Compound & Case & Method & Remark & Result \\
\hline
oxygen vacancy near the a-La$_2$O$_3$/a-SiO$_2$ interface & in the amorphous SiO$_2$, 6.0 Å away from interface 1 & TASK & one site in one model; one charge is only metastable; the same calculation in HSE06 missed its lab check & transition level above valence band of amorphous La2O3 (+2/+1) -0.10 eV; transition level above valence band of amorphous La2O3 (+2/0) -0.20 eV; transition level above valence band of amorphous La2O3 (+1/0) -0.31 eV; transition level above valence band of amorphous La2O3 (0/-1) 6.00 eV; transition level above valence band of amorphous La2O3 (0/-2) 5.04 eV \\
oxygen vacancy near the a-La$_2$O$_3$/a-HfO$_2$ interface & 1.5 Å from interface 2 in a-La$_2$O$_3$, coordinated by 1 Hf and 2 La & HISS & one site in one model; the glass itself may hold the carrier; the same calculation in HSE06 missed its lab check & transition level above valence band of amorphous La2O3 (+1/0) 4.47 eV \\